r2SCAN+rVV10 predicts that a random substitutional alloy of PbxMn1−xS (x = 0.75) (Fm-3m, #225) has a ΔHf of -0.72 eV/atom. r2SCAN predicts that a (111)-oriented Pt7Cu surface (Fm-3m, #225) (outermost layer 4 Pt, subsurface Pt3Cu) has a work function Φ of 5.70 eV. r2SCAN gives Si(C)-Si(C) in diamond (C) a pairing energy for (Si(C)-Si(C))^0 from Si(C)^0 + Si(C)^0 (> 0 is attractive) of -3.01 eV. r2SCAN+U gives a random substitutional alloy of NixMg1−xWO4 (x = 0.375) (P2/c, #13) a mean Ni–O NN distance of 2.07 angstrom and a mean Mg–O NN distance of 2.09 angstrom. HSE06 predicts that Li(Ga)-Zn(Ga) in hexagonal GaN has a pairing energy for (Li(Ga)-Zn(Ga))^-1 from Li(Ga)^0 + Zn(Ga)^-1 (> 0 is attractive) of 0.29 eV, a pairing energy for (Li(Ga)-Zn(Ga))^-2 from Li(Ga)^-1 + Zn(Ga)^-1 (> 0 is attractive) of -0.15 eV and a pairing energy for (Li(Ga)-Zn(Ga))^-3 from Li(Ga)^-2 + Zn(Ga)^-1 (> 0 is attractive) of -0.98 eV. r2SCAN with HSE06 band edges gives Al vacancy in Ca3AlP3 (Pnma) (in the growth that favours it most) (remark: further charges may be stable) a formation energy at the VBM for charge state -3 of 4.70 eV. r2SCAN with HSE06 band edges predicts that Ba vacancy in BaIn2O4 (P21/m) has an unpaired-spin count for q = +3 of 1, an unpaired-spin count for q = +1 of 1, an unpaired-spin count for q = 0 of 0.00, an unpaired-spin count for q = -1 of 1 and an unpaired-spin count for q = -2 of 0.00. r2SCAN with HSE06 band edges predicts that a Mg(La) center in La3CuSiS7 (P63, #173) (remark: further charges may be stable) has an unpaired-spin count for q = +1 of 0.00, an unpaired-spin count for q = 0 of 1 and an unpaired-spin count for q = -1 of 0.00.